Simulation summary

Task: estimate the a mean-field microkinetic model on r2SCAN+rVV10//rev-vdW-DF2 (worse than guessing on published processes) result for the thermal ALD process for WSi2 with W(CO)6 as the first precursor and SiH3CH3 as the second reactant on Si-terminated tetragonal WSi2(112) (doses: 10 Pa for 2 s then 100 Pa for 10 s, with 5 s purges) (remark: this model missed its lab check; growth from the precursor alone may be false; the model has no sink for the precursor's carbon, so any that stays limits growth; saturation is unsure, as dense layers rebuild the surface; no growth of WSi2, with solid SiC favoured; that may be false, as this functional puts deposition too far uphill).
Answer: net areal density of Si atoms added per cycle at 200 °C 0.00 atoms/nm² and net areal density of W atoms added per cycle at 200 °C 0.00 atoms/nm²

Q: What does a mean-field microkinetic model on optB88-vdW//rev-vdW-DF2 (worse than guessing on published processes) give for TiSi2 growth by thermal ALD from successive pulses of Ti(C6H6)2, SiCl4 and H2 on a C54-TiSi2(111) substrate with Si termination (doses: 10 Pa for 2 s then 100 Pa for 10 s then 100 Pa for 10 s, with 5 s purges) (remark: this model missed its lab check; the model has no sink for the precursor's carbon, so any that stays limits growth; saturation is unsure, as dense layers rebuild the surface; no growth of TiSi2, with solid SiC favoured; that may be false, as this functional puts deposition too far uphill; not yet steady)?
A: The net areal density of Si atoms added per cycle at 300 °C is 0.0073 atoms/nm², the net areal density of Ti atoms added per cycle at 300 °C is 0.00 atoms/nm², the net areal density of Si atoms added per cycle at 400 °C is 0.00 atoms/nm² and the net areal density of Ti atoms added per cycle at 400 °C is 0.00 atoms/nm².